DFT results

Formula; Symmetry; Theory; V/N [Å³ per atom]
monoclinic ordered Ta₀.₅Nb₀.₅W; #12; r²SCAN+rVV10+SOC; 17